[r2SCAN+rVV10 with HSE06 band edges] monoclinic Ga2O3 (100) covered by tetragonal Ga2AsP (100) [zincblende (110)]: valence offset (film less substrate) = 2.96 eV, conduction offset (film less substrate) = 0.55 eV
[r2SCAN+rVV10] F-43m CuCl(100) on F-43m ZnS(100), fit 2 (remark: this method missed its lab check): valence offset (film less substrate) = 1.49 eV, conduction offset (film less substrate) = -0.33 eV
[r2SCAN+rVV10 with HSE06 band edges] Fm-3m Ba2MgWO6(100) on I4/mmm Ba3In2O6(001): valence offset (film less substrate) = -0.95 eV, conduction offset (film less substrate) = 1.22 eV
[r2SCAN+rVV10 with dielectric-dependent hybrid r2SCAN band edges] tetragonal CdSiAs2 (110) covered by zinc-blende BeTe (110), fit 3 (remark: this method missed its lab check): valence offset (film less substrate) = -0.26 eV, conduction offset (film less substrate) = 0.92 eV
[r2SCAN+rVV10 with HSE06 band edges] P2/c ScTaO4(010) on R-3m Bi2Se3(0001): valence offset (film less substrate) = -2.37 eV
[r2SCAN+rVV10 with HSE06 band edges] F-43m CdSe(100) on F-43m GaSb(100), fit 2: valence offset (film less substrate) = -1.14 eV
[r2SCAN+rVV10 with HSE06 band edges] CsCl-type TlCl (100) covered by orthorhombic Bi2TeO5 (100): valence offset (film less substrate) = -0.91 eV, conduction offset (film less substrate) = -0.09 eV
[r2SCAN+rVV10 with HSE06 band edges] rock-salt KI (100) covered by rhombohedral FeBO3 (10-14): valence offset (film less substrate) = -2.16 eV, conduction offset (film less substrate) = -3.14 eV
[r2SCAN+rVV10 with HSE06 band edges] triclinic Ca2V2O7 (100) covered by monoclinic ScTaO4 (010): valence offset (film less substrate) = 0.29 eV, conduction offset (film less substrate) = 1.58 eV
[r2SCAN+rVV10 with HSE06 band edges] MoSi2-type OsAl2 (001) covered by orthorhombic BaZnOS (010): valence offset (film less substrate) = -2.29 eV, conduction offset (film less substrate) = 0.05 eV
[r2SCAN+rVV10 with HSE06 band edges] cubic SrTiO3 (100) covered by cubic GaSb (100): valence offset (film less substrate) = 3.46 eV, conduction offset (film less substrate) = 0.74 eV
[r2SCAN+rVV10] tetragonal AgGaSe2 (110) covered by chalcopyrite MgGeAs2 (110) (remark: not checked against measurements): valence offset (film less substrate) = 0.21 eV, conduction offset (film less substrate) = 0.60 eV
[r2SCAN+rVV10 with HSE06 band edges] trigonal MgAl2C2 (10-11) covered by tetragonal Ga2Te5 (101): valence offset (film less substrate) = 0.60 eV, conduction offset (film less substrate) = -0.43 eV
[r2SCAN+rVV10 with HSE06 band edges] tetragonal Sr3SiO5 (110) covered by monoclinic Nb2O5 (100): valence offset (film less substrate) = -1.47 eV, conduction offset (film less substrate) = -2.98 eV
[r2SCAN+rVV10 with HSE06 band edges] F-43m CdS(110) on I-42d CuGaS2(110): valence offset (film less substrate) = -0.88 eV, conduction offset (film less substrate) = -0.96 eV
[r2SCAN+rVV10 with HSE06 band edges] C2/m Ga4GeO8(20-1) on F-43m InSb(111)A: valence offset (film less substrate) = -3.27 eV, conduction offset (film less substrate) = 0.89 eV